Simulation summary

hybrid DFT (HSE06) predicts that the Y(Hf)-F(i) associate in baddeleyite-type HfO2 (remark: Y_Hf–F_i(+1) can rearrange into a lower defect; Y_Hf–F_i(+1) is lower with its parts further apart; the host may rearrange around Y_Hf–F_i(+1); a lower state of Y_Hf–F_i(+1) may be missing; Y_Hf–F_i can rearrange into a lower defect; the host may rearrange around Y_Hf(+1); F_i(+1) can rearrange into a lower defect; F_i can rearrange into a lower defect) has a complex binding energy for Fermi level at the host's own trapped hole's level (isolated defects minus complex) of 0.74 eV.